Crystal; Space group; Theory; Result
SnGeSi2O8; No. 71; PBEsol; "average high-frequency dielectric constant 3.995; isotropically averaged refractive index n(λ → ∞) 1.999"
rubidium cadmium fluoride (RbCdF3); No. 221; PBE; "average high-frequency dielectric constant 2.388; isotropically averaged refractive index n(λ → ∞) 1.545; n_e − n_o 0.000"